Calculations on Br substituting for Cl in cubic perovskite TlMnCl3 (Pm-3m) (1 in 18) with r²SCAN yield a net magnetic moment of the simulation cell (spin only) of 0.000 Bohr magnetons and a highest spin magnetic moment among all atomic sites of 4.486 Bohr magnetons.